First-principles data

1. otherwise clean GaN(10-10), with one Al atom in the nearest like top site that isn't bonded to the site, reaction H* + H* → H2(g) (recombinative desorption) at two bonded surface atoms (Ga-H and N-H), 1.32 nm² cell: rev-vdW-DF2//r2SCAN+rVV10 (remark: not checked against measurements) ΔE to the non-interacting products (reaction energy) 1.75 eV, ΔE_rxn (adsorbed products, before desorption) 1.65 eV, desorption energy of the gaseous product 0.11 eV
2. ferroelectric orthorhombic HfO₂, Au(Hf) defect: DD-RSH-CAM (remark: spin-orbit coupling matters here, and is left out; less sure for a partly filled d or f shell) donor level (0/+1) above E_v 1.68 eV, donor level (0/+1) below E_c 5.42 eV, acceptor level (−1/0) above E_v 2.18 eV, acceptor level (−1/0) below E_c 4.93 eV, double acceptor level (−2/−1) above E_v 3.45 eV, double acceptor level (−2/−1) below E_c 3.66 eV
3. the reaction IrCp(CO)2(g) + 10 HCOOH(g) → Ir(s) + 17 CO(g) + 15/2 H2(g) + 5 H2O(g): optB88-vdW//rev-vdW-DF2 (remark: this method missed its lab check, putting depositions too far uphill) ΔE_el for the reaction 15.56 eV, reaction free energy at 200 °C with each gas at 1 bar 0.55 eV, reaction free energy at 300 °C with each gas at 1 bar -2.07 eV, reaction free energy at 400 °C with each gas at 1 bar -4.69 eV
4. amorphous In-Zn oxide (In:Zn = 1:2), Zn atom (bonded to 5 O; to 4 O without the defect; 2.77 Å from the defect) at interstitial H (charge -1; as H on metal; nearest metals Zn at 1.6 Å, In at 2.0 Å, Zn at 2.3 Å, Zn at 2.8 Å and In at 3.3 Å): r2SCAN (remark: not checked against measurements; a learned potential made the glass; usually not the lowest form at this charge; without the cell's charged background, about 0.2 eV higher per unit of positive charge; with the core hole its sign may differ) Zn 1s binding energy shift in the initial-state approximation, relative to the Zn mean in the pristine film -0.28 eV, initial-state contribution to the Zn 1s binding energy shift, referenced to the same atom with no defect present -0.40 eV